| Compound | Space group | Method | Calculated band gap [eV] |
|---|---|---|---|
| Cs2PuI2Br4 | I4/mmm | HSE06 | 1.78 |